Computed values

With revPBE, we obtain for the 1T-platinum ditelluride (11-20) surface (10.1 Å film) (remark: doubtful: it includes the strain energy of another functional's geometry) a surface energy of 0.57 J/m2.